First-principles data

adlayer of vtms on Al-terminated θ-CuAl2(001), 1.83 nm² cell, vtms: vinyltrimethylsilane, SiC5H12
functional: rev-vdW-DF2
mean Bader charge per adsorbate (2.2 per nm²): -1.39 e
work function (2.7 per nm²): 3.92 eV